| compound | space group | method | result |
|---|---|---|---|
| Ni2InCuSn4 | P-3m1 | DFT-PBEsol | lowest optical-branch frequency at the BZ center (negative for an imaginary mode) 59.55 cm-1 |
| Rb2BaSiSe4 | I-42m | DFT-r2SCAN | electron effective mass m* 0.33 m_0 |